{"compound": "yttrium gallium phosphide Y2GaP3", "space_group": "#139", "method": "r2SCAN+rVV10", "net moment [μB per atom]": 0.00}
{"compound": "scandium indium selenide Sc3InSe4", "space_group": "#12", "method": "r2SCAN+rVV10", "net moment [μB per atom]": 0.00}
{"compound": "MnFe3O10P2", "space_group": "#14", "method": "r2SCAN+U", "net moment [μB per atom]": 0.00}
{"compound": "titanium osmium copper telluride Ti16Os3Cu3Te2", "space_group": "#12", "method": "HSE06+D3", "net moment [μB per atom]": 0.00}
{"compound": "titanium tungsten nitride TiWN3", "space_group": "#63", "method": "r2SCAN", "net moment [μB per atom]": 0.00}
{"compound": "scandium molybdenum oxide Sc2MoO5", "space_group": "#15", "method": "r2SCAN", "net moment [μB per atom]": 0.00}
{"compound": "Sc2TiAl", "space_group": "P4/mmm", "method": "r2SCAN", "remark": "the magnetic order is undecided", "net moment [μB per atom]": 0.63}
{"compound": "copper hafnium oxide Cu2HfO4", "space_group": "#74", "method": "r2SCAN", "net moment [μB per atom]": 0.29}
{"compound": "gadolinium osmium boride GdOs3B2", "space_group": "#191", "method": "r2SCAN", "net moment [μB per atom]": 1.12}
{"compound": "MnAlB4", "space_group": "I-4m2", "method": "r2SCAN", "net moment [μB per atom]": 0.42}
{"compound": "chromium cobalt phosphide Cr2Co4P3", "space_group": "#174", "method": "r2SCAN", "remark": "the magnetic order is undecided", "net moment [μB per atom]": 0.31}
{"compound": "FeCoNiCuSr2N4", "space_group": "#1", "method": "r2SCAN", "net moment [μB per atom]": 0.15}
{"compound": "cobalt germanide Co7Ge", "space_group": "#229", "method": "r2SCAN", "net moment [μB per atom]": 1.61}
{"compound": "CaCr6Sn intermetallic", "space_group": "#51", "method": "r2SCAN", "net moment [μB per atom]": 0.00}
{"compound": "sodium orthostannate (Na4SnO4)", "space_group": "#114", "method": "r2SCAN", "net moment [μB per atom]": 0.00}
{"compound": "LiNiPd2", "space_group": "P4/mmm", "method": "PBEsol", "remark": "the magnetic order is undecided", "net moment [μB per atom]": 0.12}
{"compound": "D019 GaMn3", "method": "r2SCAN", "net moment [μB per atom]": 0.96, "measured": "saturation moment per atom = 0.015 μB (Ni3Sn type (D0_19), 0 K, from saturation magnetization)"}
{"compound": "Heusler SnTiFe2", "space_group": "#225", "method": "r2SCAN", "net moment [μB per atom]": 0.00}
{"compound": "Hg4NaSbTe3", "space_group": "#215", "method": "r2SCAN+rVV10", "net moment [μB per atom]": 0.00}
{"compound": "silver iron fluoride AgFe4F14", "space_group": "#14", "method": "r2SCAN+U", "net moment [μB per atom]": 0.00}
{"compound": "calcium hafnium arsenide Ca4HfAs4", "space_group": "#218", "method": "r2SCAN", "net moment [μB per atom]": 0.00}
{"compound": "ordered Cs2Te0.25Se0.75", "space_group": "#139", "method": "r2SCAN", "net moment [μB per atom]": 0.00}
{"compound": "MnFe2Ir intermetallic", "space_group": "#123", "method": "r2SCAN", "net moment [μB per atom]": 0.46}
{"compound": "manganese nitride Mn4N3", "space_group": "#4", "method": "r2SCAN", "net moment [μB per atom]": 0.00}